- the gas-phase protolysis RhF6 + HCl → RhClF5 + HF: CCSD(T)//ωB97X-D3(BJ) (remark: the same calculation in ωB97M-V missed its lab check on transition metals' reaction enthalpies) heat of reaction ΔH at 298 K -44.1 kJ mol⁻¹
- the gas-phase silylation Ti(CH3)Cl3 + SiH2Cl2 → Ti(SiHCl2)(CH3)Cl2 + HCl: PW6B95-D3(BJ)//ωB97X-D3(BJ) (remark: not checked against measurements) heat of reaction ΔH at 298 K 176.7 kJ mol⁻¹
- gas-phase insertion pathway from TiF4 + GeH2 to Ti(GeH2F)F3: CCSD(T)//ωB97X-D3(BJ) (remark: the same calculation in ωB97M-V missed its lab check on transition metals' reaction enthalpies; the bond is only partly broken in the product) heat of reaction ΔH at 298 K -48.7 kJ mol⁻¹
- gas-phase oxidative addition Mo(EtCp)2 + CH4 → MoH(EtCp)2(CH3): ωB97M-V//ωB97X-D3(BJ) (remark: this method missed its lab check on transition metals' reaction enthalpies) heat of reaction ΔH at 298 K -10.7 kJ mol⁻¹, Δ_rG(100 °C, 1 bar) 52.8 kJ mol⁻¹, Δ_rG(200 °C, 1 bar) 69.5 kJ mol⁻¹, Δ_rG(300 °C, 1 bar) 86.0 kJ mol⁻¹, Δ_rG(400 °C, 1 bar) 102.2 kJ mol⁻¹
- gas-phase protolysis Ta((CH3)3CN)(N(CH3)2)3 + (CH3)2NNH2 → Ta(CH3N(CH3)NH)((CH3)3CN)(N(CH3)2)2 + HN(CH3)2: r2SCAN-D4//ωB97X-D3(BJ) (remark: the same calculation in ωB97M-V missed its lab check on transition metals' reaction enthalpies) heat of reaction ΔH at 298 K -33.1 kJ mol⁻¹
- gas-phase proton-transfer reaction SiHClI2 + HCl → SiCl2I2 + H2: r2SCAN-D4//ωB97X-D3(BJ) heat of reaction ΔH at 298 K -78.5 kJ mol⁻¹
- gas-phase insertion pathway from IrCl(CO)3 + SiF2 to Ir(SiClF2)(CO)3: PBE0-D3(BJ)//ωB97X-D3(BJ) (remark: the same calculation in ωB97M-V missed its lab check on transition metals' reaction enthalpies) heat of reaction ΔH at 298 K -226.2 kJ mol⁻¹
- vapor-phase conversion of Mo(C6H6)(CO)2 into MoH(SiHCl2)(C6H6)(CO)2 via SiH2Cl2 oxidative addition: ωB97M-V//ωB97X-D3(BJ) (remark: this method missed its lab check on transition metals' reaction enthalpies; the bond is only partly broken in the product) heat of reaction ΔH at 298 K -169.5 kJ mol⁻¹, Δ_rG(100 °C, 1 bar) -100.7 kJ mol⁻¹, Δ_rG(200 °C, 1 bar) -81.7 kJ mol⁻¹, Δ_rG(300 °C, 1 bar) -62.7 kJ mol⁻¹, Δ_rG(400 °C, 1 bar) -43.9 kJ mol⁻¹
- protonolysis reaction MoBr4 + HN(CH3)2 → Mo(N(CH3)2)Br3 + HBr in the gas phase: ωB97M-V//ωB97X-D3(BJ) (remark: this method missed its lab check on transition metals' reaction enthalpies) heat of reaction ΔH at 298 K 9.5 kJ mol⁻¹, Δ_rG(100 °C, 1 bar) 10.6 kJ mol⁻¹, Δ_rG(200 °C, 1 bar) 10.7 kJ mol⁻¹, Δ_rG(300 °C, 1 bar) 10.7 kJ mol⁻¹, Δ_rG(400 °C, 1 bar) 10.5 kJ mol⁻¹
- gas-phase reaction Mo(N(CH3)2)4 + Si(NH2)4 → Mo(N(CH3)2)3(NH2) + Si(NH2)3(N(CH3)2), second reactant: a molecular model of an amino group; surface modeled: silicon nitride: PW6B95-D3(BJ)//ωB97X-D3(BJ) (remark: not checked against measurements) heat of reaction ΔH at 298 K 22.7 kJ mol⁻¹
- ligand-exchange pathway from SiH3N(CH3)2 + SiCl(CH3)3 to SiH2ClN(CH3)2 + SiH(CH3)3 in the gas phase: ωB97M-V//ωB97X-D3(BJ) (remark: not checked against measurements) heat of reaction ΔH at 298 K 1.5 kJ mol⁻¹, Δ_rG(100 °C, 1 bar) 3.7 kJ mol⁻¹, Δ_rG(200 °C, 1 bar) 4.7 kJ mol⁻¹, Δ_rG(300 °C, 1 bar) 5.8 kJ mol⁻¹, Δ_rG(400 °C, 1 bar) 7.0 kJ mol⁻¹
- ligand-exchange pathway from InH2F + AlH3 to InH3 + AlH2F in the gas phase: PBE0-D3(BJ)//ωB97X-D3(BJ) (remark: not checked against measurements) heat of reaction ΔH at 298 K -108.9 kJ mol⁻¹
- gas-phase protolysis Hf(N(CH3)2)3Cp + HCl → Hf(N(CH3)2)2CpCl + HN(CH3)2: ωB97M-V//ωB97X-D3(BJ) (remark: this method missed its lab check on transition metals' reaction enthalpies) heat of reaction ΔH at 298 K -114.1 kJ mol⁻¹, Δ_rG(100 °C, 1 bar) -123.0 kJ mol⁻¹, Δ_rG(200 °C, 1 bar) -125.7 kJ mol⁻¹, Δ_rG(300 °C, 1 bar) -128.2 kJ mol⁻¹, Δ_rG(400 °C, 1 bar) -130.7 kJ mol⁻¹
- gas-phase reaction MoCp2 + SiF(OH)(OSiH3)2 → MoH(OSiF(OSiH3)2)Cp2, second reactant: a molecular model of a silanol beside a fluoride; surface modeled: silica: PW6B95-D3(BJ)//ωB97X-D3(BJ) (remark: not checked against measurements) heat of reaction ΔH at 298 K -137.9 kJ mol⁻¹
- the gas-phase reaction MoO2Br2 + Si(NH2)4 → MoO2(NH2)Br + SiBr(NH2)3, second reactant: a molecular model of an amino group; surface modeled: silicon nitride: PBE0-D3(BJ)//ωB97X-D3(BJ) (remark: not checked against measurements; the pair has a much lower bound form, so the molecule may stay on the site instead) heat of reaction ΔH at 298 K 4.9 kJ mol⁻¹
- the gas-phase ligand exchange Cu(P(CH3)3)(acac) + SiH2Cl2 → Cu(P(CH3)3)Cl + SiH2ClOC(CH3)(CHC(CH3)(O)), acac: acetylacetonate: ωB97M-V//ωB97X-D3(BJ) (remark: not checked against measurements) heat of reaction ΔH at 298 K -34.4 kJ mol⁻¹, Δ_rG(100 °C, 1 bar) -31.4 kJ mol⁻¹, Δ_rG(200 °C, 1 bar) -30.8 kJ mol⁻¹, Δ_rG(300 °C, 1 bar) -30.2 kJ mol⁻¹, Δ_rG(400 °C, 1 bar) -29.6 kJ mol⁻¹
- gas-phase ligand exchange Hf(N(CH3)2)3Cp + AlH3 → HfH(N(CH3)2)2Cp + AlH2(N(CH3)2): r2SCAN-D4//ωB97X-D3(BJ) (remark: not checked against measurements) heat of reaction ΔH at 298 K -14.4 kJ mol⁻¹
- gas-phase abstraction Ru(C2H5)Cp(CO)2 + F → Ru(C2H4)Cp(CO)2 + HF: ωB97M-V//ωB97X-D3(BJ) (remark: this method missed its lab check on transition metals' reaction enthalpies) heat of reaction ΔH at 298 K -177.7 kJ mol⁻¹, Δ_rG(100 °C, 1 bar) -188.1 kJ mol⁻¹, Δ_rG(200 °C, 1 bar) -191.2 kJ mol⁻¹, Δ_rG(300 °C, 1 bar) -194.4 kJ mol⁻¹, Δ_rG(400 °C, 1 bar) -197.7 kJ mol⁻¹
- reaction of ReCl5 with SiH4 to form Re(SiH3)Cl4 and HCl in the gas phase: CCSD(T)//ωB97X-D3(BJ) (remark: not checked against measurements; strong spin-orbit coupling is left out) heat of reaction ΔH at 298 K 24.9 kJ mol⁻¹
- ligand-exchange pathway from B(CH3)3 + SiCl(CH3)3 to BCl(CH3)2 + Si(CH3)4 in the gas phase: ωB97M-V//ωB97X-D3(BJ) (remark: not checked against measurements) heat of reaction ΔH at 298 K 17.0 kJ mol⁻¹, Δ_rG(100 °C, 1 bar) 18.7 kJ mol⁻¹, Δ_rG(200 °C, 1 bar) 18.7 kJ mol⁻¹, Δ_rG(300 °C, 1 bar) 18.6 kJ mol⁻¹, Δ_rG(400 °C, 1 bar) 18.5 kJ mol⁻¹
- ligand-exchange pathway from SiHCl3 + GeH4 to SiH2Cl2 + GeH3Cl in the gas phase: r2SCAN-D4//ωB97X-D3(BJ) (remark: not checked against measurements) heat of reaction ΔH at 298 K 31.2 kJ mol⁻¹
- gas-phase abstraction Si(CH3)3(N(CH3)2) + O → Si(CH3)3(N(CH2)(CH3)) + OH: PBE0-D3(BJ)//ωB97X-D3(BJ) heat of reaction ΔH at 298 K -58.1 kJ mol⁻¹
- the gas-phase oxidative addition MoI4 + CH3OH → MoH(CH3O)I4: PW6B95-D3(BJ)//ωB97X-D3(BJ) (remark: the same calculation in ωB97M-V missed its lab check on transition metals' reaction enthalpies) heat of reaction ΔH at 298 K 74.2 kJ mol⁻¹
- gas-phase abstraction reaction of Br atoms with SiH2I2 to give SiHI2 and HBr: r2SCAN-D4//ωB97X-D3(BJ) heat of reaction ΔH at 298 K -20.5 kJ mol⁻¹
- protonolysis reaction GaF3 + CH3C(O)OH → Ga(CH3C(O)O)F2 + HF in the gas phase: r2SCAN-D4//ωB97X-D3(BJ) heat of reaction ΔH at 298 K -61.3 kJ mol⁻¹
- ligand-exchange pathway from Ta(CH3)3Cl2 + Ga(CH3)3 to Ta(CH3)4Cl + Ga(CH3)2Cl in the gas phase: CCSD(T)//ωB97X-D3(BJ) (remark: not checked against measurements) heat of reaction ΔH at 298 K 49.6 kJ mol⁻¹
- gas-phase addition Ta((CH3)3CN)(N(CH3)2)3 + SiH2Cl2 -> Ta(SiH2ClNC(CH3)3)(N(CH3)2)3Cl: PBE0-D3(BJ)//ωB97X-D3(BJ) (remark: not checked against measurements) heat of reaction ΔH at 298 K -106.6 kJ mol⁻¹
- ligand-exchange pathway from In(CH3)3 + SiF4 to In(CH3)2F + SiF3CH3 in the gas phase: r2SCAN-D4//ωB97X-D3(BJ) (remark: not checked against measurements) heat of reaction ΔH at 298 K 4.5 kJ mol⁻¹
- gas-phase protolysis NbH3Cp2 + HCOOH → NbH2(HCOO)Cp2 + H2: ωB97M-V//ωB97X-D3(BJ) (remark: this method missed its lab check on transition metals' reaction enthalpies) heat of reaction ΔH at 298 K -43.7 kJ mol⁻¹, Δ_rG(100 °C, 1 bar) -24.1 kJ mol⁻¹, Δ_rG(200 °C, 1 bar) -19.1 kJ mol⁻¹, Δ_rG(300 °C, 1 bar) -14.5 kJ mol⁻¹, Δ_rG(400 °C, 1 bar) -10.1 kJ mol⁻¹
- the gas-phase protolysis B(CH3)2(OH) + H2O → B(CH3)(OH)2 + CH4: r2SCAN-D4//ωB97X-D3(BJ) heat of reaction ΔH at 298 K -133.9 kJ mol⁻¹
- ligand-exchange pathway from RhF6 + Zn(C2H5)2 to Rh(C2H5)F5 + Zn(C2H5)F in the gas phase: r2SCAN-D4//ωB97X-D3(BJ) (remark: not checked against measurements; a species has a lower, rearranged form; a species is a high-lying quartet, not what would really form) heat of reaction ΔH at 298 K -180.9 kJ mol⁻¹
- gas-phase abstraction reaction of Cl atoms with Zn(C2H5)2 to give Zn(CH3CH)(C2H5) and HCl: ωB97M-V//ωB97X-D3(BJ) heat of reaction ΔH at 298 K -35.0 kJ mol⁻¹, Δ_rG(100 °C, 1 bar) -49.4 kJ mol⁻¹, Δ_rG(200 °C, 1 bar) -53.3 kJ mol⁻¹, Δ_rG(300 °C, 1 bar) -57.2 kJ mol⁻¹, Δ_rG(400 °C, 1 bar) -61.1 kJ mol⁻¹